Simulation summary

## Si, complex formed by Ga on a lattice site and Fe in an interstitial position, charge +1, spin 2, about Cs symmetry, nucleus: Fe with 1 Ga at 2.43 Å and 9 Si at 2.46 to 2.89 Å, part of the defect and with the most spin
DFT-HSE06 results
remark: transition-metal guests' couplings missed their lab check; the orbital term is left out, and may be large
smallest-magnitude eigenvalue of the iron-57 hyperfine A-tensor: -7.83 MHz
intermediate-magnitude eigenvalue of the iron-57 hyperfine A-tensor: -11.0 MHz
⁵⁷Fe HFC tensor eigenvalue of greatest magnitude: -19.4 MHz
⁵⁷Fe Fermi contact hyperfine term due to core spin polarization: -26.2 MHz